F adsorbed on Si/Ti-terminated TiSi(210), axes b < c < a, 1.0 F atoms/nm², most stable site
functional: r²SCAN+rVV10 on rescaled rev-vdW-DF2 geometries
remark: the same calculation in rev-vdW-DF2 missed its lab check on pure metals
reaction energy of HF(g) → F* + ½ H2(g), negative if exothermic: -1.57 eV

atomic B adsorbate on the Si-terminated NiSi2 (111) facet, 2.0 B atoms/nm², most stable site
functional: BEEF-vdW on rescaled rev-vdW-DF2 geometries
remark: the same calculation in rev-vdW-DF2 missed its lab check on pure metals
B chemisorption energy (gas ref. BH3 − 3/2 H2, exothermic negative): 0.98 eV